First-principles data

Q: What does rev-vdW-DF2 give for the reaction C2H5* → CH3* + CH2* on Si-terminated hexagonal MoSi2(10-11) (remark: this method missed its lab check)?
A: The intrinsic activation energy of the surface step, from the adsorbed reactant is 2.08 eV.

Q: What does rev-vdW-DF2 give for the reaction Co(iPr-amd)* → Co(CH3CH(CH2)NC(CH3)NCH(CH3)CH3)* + H* on Co/Si-terminated CoSi(100) (iPr-amd: N,N'-diisopropylacetamidinate) (remark: this method missed its lab check)?
A: The intrinsic activation energy of the surface step, from the adsorbed reactant is 1.00 eV.

Q: What does rev-vdW-DF2 give for the reaction Ru(CH2CHCHCH2)(PhEt)* → Ru(cyclo[C(CHCH3)CHCHCHCHCH])(CH2CHCHCH2)* + H* on Ru(0001) precovered with 10.1 H per nm² (1.59 nm² cell, PhEt: ethylbenzene) (remark: this method missed its lab check on clean surfaces' barriers; the search may have missed a lower arrangement of the layer)?
A: The intrinsic activation energy of the surface step, from the adsorbed reactant is 0.46 eV, the TS energy vs. gas-phase reactant is -2.38 eV and the transition-state destabilization relative to the clean surface, both energies referenced to the gas (positive = less stable) is 0.55 eV.

Q: What does optB88-vdW//rev-vdW-DF2 give for the reaction CNH2* → NH2* + C* on N-terminated ε-TaN(10-11) (remark: the same calculation in rev-vdW-DF2 missed its lab check)?
A: The intrinsic activation energy of the surface step, from the adsorbed reactant is 1.07 eV.

Q: What does rev-vdW-DF2 give for SiCl3F(ads) → SiCl2F(ads) + Cl(ads) on NiSi(111) with mixed Ni/Si termination (remark: this method missed its lab check)?
A: The intrinsic activation energy of the surface step, from the adsorbed reactant is 0.56 eV and the TS energy vs. gas-phase reactant is 0.17 eV.

Q: What does RPBE//rev-vdW-DF2 give for the reaction Rh(CH2CHCHCH2)(Cp)* → Rh(CH2CHCHCH2)* + (Cp)* on Rh(111) (remark: the saddle has no imaginary mode on a rigid slab; the top lies below the separated reactants or products)?
A: The intrinsic activation energy of the surface step, from the adsorbed reactant is -0.03 eV and the TS energy vs. gas-phase reactant is -0.60 eV.

Task: estimate the RPBE//rev-vdW-DF2 result for the reaction CH2NH* → CH2* + NH* on Al-terminated Al3Ta(110).
Answer: intrinsic activation energy of the surface step, from the adsorbed reactant 0.88 eV and TS energy vs. gas-phase reactant 0.07 eV

Task: estimate the optB88-vdW//rev-vdW-DF2 result for CH3NC(CH3)NC(ads) → CH2NC(CH3)NC(ads) + H(ads) on the Ir(111) surface (remark: the same calculation in rev-vdW-DF2 missed its lab check).
Answer: intrinsic activation energy of the surface step, from the adsorbed reactant 0.62 eV